Q: What does DFT (r2SCAN) give for Na3GaH6 in Cc?
A: The magnetization M is 0.00 μ_B/atom.

Task: estimate the DFT (PBE) result for Ru2OsRh2Ir3 in Cmmm, orthorhombic.
Answer: magnetization M 0.00 μ_B/atom

Task: estimate the DFT (PBE) result for NiMnWO6 in P-31c.
Answer: magnetization M 0.11 μ_B/atom

Task: estimate the rev-vdW-DF2 result for ZrNF in R-3m, rhombohedral.
Answer: magnetization M 0.00 μ_B/atom

Q: What does r²SCAN+rVV10 give for MnO2 in Pmmn?
A: The magnetization M is 0.00 μ_B/atom.

Q: What does DFT (r2SCAN) give for LuBiF6 in Fm-3m, cubic?
A: The magnetization M is 0.00 μ_B/atom.

Task: estimate the r²SCAN+U result for Cs2NiO3 in C2/c, monoclinic.
Answer: magnetization M 0.00 μ_B/atom

Task: estimate the DFT (r2SCAN) result for Ba2CuPdO4 in C2/m, monoclinic.
Answer: magnetization M 0.00 μ_B/atom

Task: estimate the r²SCAN+rVV10 result for TlLu2AgSe4 in R-3m.
Answer: magnetization M 0.00 μ_B/atom

Q: What does hybrid DFT (HSE06) give for AgCl2 in P2/c, monoclinic?
A: The magnetization M is 0.00 μ_B/atom.

Task: estimate the DFT (PBE) result for Tm3YO6 in R-3, rhombohedral (remark: 4f moments left out).
Answer: magnetization M 0.00 μ_B/atom

Q: What does DFT (r2SCAN) give for Ni2O3 in R-3c?
A: The magnetization M is 0.40 μ_B/atom.

Q: What does optB86b-vdW give for ZrSiS4 in I-42m, tetragonal?
A: The magnetization M is 0.00 μ_B/atom.

Task: estimate the r²SCAN+U result for MnVReO7 in R3.
Answer: magnetization M 0.00 μ_B/atom

Q: What does DFT (r2SCAN) give for SrMnAs2 in Pnma, orthorhombic?
A: The magnetization M is 0.00 μ_B/atom.

Task: estimate the r²SCAN+rVV10 result for PbMn2V2O8(OH)2 in C2/m, monoclinic.
Answer: magnetization M 0.00 μ_B/atom